Formula  System  Functional  Remark  Result
gaseous P(NH2)2⁺  singlet, cation of: diamidophosphorus  ωB97X-D3(BJ)  -  P–N distance (center to ligand) 1.608 Å; nitrogen–phosphorus–nitrogen angle 104 degrees
Cl/HfSi(210) (atomic adlayer, Si-terminated substrate, b < c < a)  1.07 nm² cell  rev-vdW-DF2  at best metastable in rev-vdW-DF2  electron work function at a surface coverage of 11.2 nm⁻² 5.70 eV; mean atoms-in-molecules (Bader) net charge per adsorbate at 11.2 per square nanometre -0.60 e; electron work function at a surface coverage of 12.2 nm⁻² 5.52 eV; mean atoms-in-molecules (Bader) net charge per adsorbate at 12.2 per square nanometre -0.60 e
the reaction CH3C(C)CH* → CH2C(C)CH* + H* on Ru(10-15)  -  optB88-vdW//rev-vdW-DF2  the same calculation in rev-vdW-DF2 missed its lab check  activation energy (Ea) relative to the adsorbed reactant state 0.89 eV
the Σ17 (530)[001] symmetric tilt grain boundary in fcc Cu  -  r²SCAN + Landauer transport  this method missed its lab check  RA 0.137 fΩ m²; electron reflection coefficient R (mean) 13.7 %; area-normalised Landauer conductance, G/A 1.002 ×10¹⁵ S/m²
organosilicate glass (SiCOH) with CH3/Si = 1/3 (Si₃₀C₁₀O₅₅H₃₀ model)  one triplet O2 molecule  transition-state theory on PBE0-D3(BJ) on r²SCAN+rVV10 geometries  not checked against measurements; the glass is a bond-switching model; the search can miss sites where the gas takes an electron or reacts; uncertain by an order of magnitude or more; a real film may be far more permeable; in some cells what the saddle joins is unconfirmed, or the top is approximate, as no saddle converged  decadic logarithm of the gas permeability coefficient in mol/(m s Pa), low-concentration limit, 25 °C, median of 5 model cells -22.7; decadic logarithm of the gas permeability coefficient in mol/(m s Pa), low-concentration limit, 200 °C, median of 5 model cells -19.6; decadic logarithm of the gas permeability coefficient in mol/(m s Pa), low-concentration limit, 400 °C, median of 5 model cells -18.0
wurtzite GaN containing 8.33 at.% boron relative to total cations  stress-free, one quasi-random Ga44B4N48 cell  LDA  not checked against measurements  unit-cell dimension a 3.101 Å; c-axis length 5.059 Å
migration of the H atom deeper into Rh at its (111) surface  1.8 H atoms/nm², from its most stable site up to 2.15 Å deep to that 2.15 to 4.3 Å deep, no tunneling  rev-vdW-DF2 + harmonic transition-state theory  -  rate constant at 200 °C expressed as log₁₀(k/s⁻¹) 6.1; rate constant at 300 °C expressed as log₁₀(k/s⁻¹) 7.3; rate constant at 400 °C expressed as log₁₀(k/s⁻¹) 8.2
W(110) (clean) vs. a-SiO₂ (4.1 OH nm⁻²)  initial uptake of tricarbonyl(trimethylenemethane)ruthenium after the inhibitor butanal (100 Pa; a full layer wherever it stays), precursor at 10 Pa  transition-state theory on rev-vdW-DF2//r²SCAN+rVV10 (no better than guessing on published processes)  this method missed its lab check on sticking probabilities; first steps on ideal surfaces, not a film's selectivity; one patch of a glass that a learned potential made; the limits are for a further step that takes 1 s or no time; the reference surface relaxed to a lower form; the slab has a lower form; this approach missed its lab check on selectivity; uptake on W(110) is rough  lower estimate of log10 of the relative uptake rate, W(110) vs. SiO₂, at T = 250 °C -12.5; lower estimate of log10 of the relative uptake rate, W(110) vs. SiO₂, at T = 350 °C -12.9; upper limit of log10 of the uptake rate on W(110) over that on SiO₂ at 250 °C -6.8; upper limit of log10 of the uptake rate on W(110) over that on SiO₂ at 350 °C -3.9